Calculated properties

compound; symmetry; system; method; remark; result
Ca2MgNBi; P4/mmm, no. 123; keeping the Ca2MgNSb lattice; r²SCAN; without LO-TO splitting; ω_max(Γ) 442 cm^-1
calcium thioaluminate (CaAl2S4); P-42m, no. 111; -; PBEsol+D3(BJ); -; enthalpy of formation -1.50 eV per atom